Calculated properties

| Formula | Space group | Theory | Result |
|---|---|---|---|
| Na2PtBr5 | Cmcm | r²SCAN+rVV10 | volume 29.1 Å3/atom |
| KRh2Se4 | P2/m, No. 10 | r²SCAN+rVV10 | density of states at the Fermi energy 0.78 per eV per atom |
| Na4GaCl5 | C2/m, No. 12 | r²SCAN + SOC | spin splitting of the valence band 0.00 meV; VB spin-splitting coefficient α 0.00 eV Å; conduction band spin-splitting energy 0.00 meV; spin-splitting coefficient α for conduction electrons 0.00 eV Å |
| RhCu3Al4 | P4/mmm, No. 123 | r²SCAN | product of resistivity and electron mean free path along the least favourable axis 13.7 ×10⁻¹⁶ Ω m² |
| Rb2NaInBi2 | Ibam | r²SCAN+rVV10 | electron occupation of the 4p subshell per rubidium atom 6.0; occupied Rb 4p band centre relative to the VBM -12.20 eV; electron occupation of the 5s subshell per indium atom 1.2; occupied In 5s band centre relative to the VBM -5.16 eV; electron occupation of the 5p subshell per indium atom 1.9; electron occupation of the 6s subshell per bismuth atom 1.7 |
| NiRh4Pt4 | I4/mmm, No. 139 | r²SCAN | saturation magnetization 0.46 T; spin polarization P at the Fermi energy 3 % |
| Rb2UBr4Cl2 | C2/m, No. 12 | r²SCAN+U | occupied Br 4p band centre relative to the VBM -1.91 eV; electron occupation of the 3p subshell per chlorine atom 5.4; occupied Cl 3p band centre relative to the VBM -2.59 eV |
| ordered Mg0.5Zn0.5AgGa | P2_1/m, No. 11 | r²SCAN | modulus of the zinc nuclear quadrupole coupling e²Qq/h 10.8 MHz; maximum zinc nuclear quadrupole resonance (NQR) frequency 2.94 MHz; zz component of the Ga electric-field-gradient tensor in its principal axis system 5.25 ×10²¹ V/m²; η_Q(Ga) 0.53; modulus of the gallium nuclear quadrupole coupling e²Qq/h 21.7 MHz; maximum gallium nuclear quadrupole resonance (NQR) frequency 11.4 MHz |